First-principles data

Within r2SCAN, orthorhombic CaCu2S2 (Pnma) is found to have a mean electron mass of 0.35 m_e. Within r2SCAN, Cu2MgSnSe4 (I-42m) is found to have a mean electron mass of 0.09 m_e. Within r²SCAN+U+rVV10, orthorhombic Rb3Mn2Br4Cl3 (Immm) is found to have a mean electron mass of 0.72 m_e. Within r²SCAN+rVV10, monoclinic ordered Sr0.5Ca0.5PbBr4 (P2/m) is found to have a mean electron mass of 0.64 m_e. Within r²SCAN+rVV10, monoclinic C7H15NO3 (P2_1) is found to have a mean electron mass of 2.90 m_e. Within r²SCAN+rVV10, rhombohedral Ba(NH3)2Br2 (R-3m) is found to have a mean electron mass of 0.36 m_e. cubic ordered KBr0.75Cl0.25 (Pm-3m) was studied in r²SCAN+rVV10, where its mean electron mass equals 0.40 m_e. Within r²SCAN+rVV10, monoclinic C16H14O6Zn (P2_1) is found to have a mean electron mass of 8.10 m_e. orthorhombic TlFe2Se2 (Cmcm) was studied in r2SCAN, where its mean electron mass equals 2.40 m_e. monoclinic C10H10Br4MnN2 (C2/c) was studied in r²SCAN+rVV10, where its mean electron mass equals 14.00 m_e. Within r2SCAN, CaPb2UO6 (P21/c) is found to have a mean electron mass of 27.00 m_e. orthorhombic Na2GaMoF8 (Cmmm) was studied in r²SCAN+U, where its mean electron mass equals 0.94 m_e. triclinic UTa2OS6Cl6 (P-1) was studied in r²SCAN+rVV10, where its mean electron mass equals 28.00 m_e. trigonal InGaSiF6 (P3m1) was studied in r2SCAN, where its mean electron mass equals 1.60 m_e. Within r²SCAN+rVV10, rhombohedral NaLaTeS (R-3m) is found to have a mean electron mass of 1.50 m_e. orthorhombic Cs3Pb2Br4Cl3 (Imm2) was studied in r²SCAN+rVV10, where its mean electron mass equals 0.28 m_e. Within r2SCAN, trigonal Pa(SO4)2I (P-3m1) is found to have a mean electron mass of 4.90 m_e. C13H12N4O7 (P-1) was studied in r²SCAN+rVV10, where its mean electron mass equals 7.50 m_e. monoclinic Li2TcGaH6 (Cm) was studied in r2SCAN, where its mean electron mass equals 1.80 m_e. Within HSE06 + spin-orbit coupling, tetragonal Cu2ZnGeTe4 (I-42m) is found to have a mean electron mass of 0.24 m_e. Within r²SCAN+U+rVV10, monoclinic Mn(SO4)(OH)·2H2O (P2_1/c) is found to have a mean electron mass of 1.90 m_e. Within r²SCAN+rVV10, rhombohedral Tl3CeBi3S8 (R-3m) is found to have a mean electron mass of 23.00 m_e. rhombohedral YIn2CrS6 (R3) was studied in r2SCAN, where its mean electron mass equals 2.20 m_e. Within r²SCAN+rVV10, monoclinic Ba2SbO2SBr (P2_1/m) is found to have a mean electron mass of 1.10 m_e. Within r2SCAN, trigonal Li2PbF6 (P-31m) is found to have a mean electron mass of 0.93 m_e. Within r2SCAN, Li3LuP2 (P-3m1) is found to have a mean electron mass of 0.35 m_e. C9H9F3N4O4 (P-1) was studied in r²SCAN+rVV10, where its mean electron mass equals 7.80 m_e. TlBa2YF8 (I-4m2) was studied in r2SCAN, where its mean electron mass equals 1.40 m_e. orthorhombic NH4PO2F2 (Pnma) was studied in r²SCAN+rVV10, where its mean electron mass equals 0.55 m_e. Within r²SCAN+rVV10, BaMg2Bi2 (I4/mmm) is found to have a mean electron mass of 0.35 m_e. Within r2SCAN, orthorhombic KNaMgH4 (Cmcm) is found to have a mean electron mass of 0.58 m_e. Within r2SCAN, trigonal Ba2NF (P-3m1) is found to have a mean electron mass of 0.68 m_e.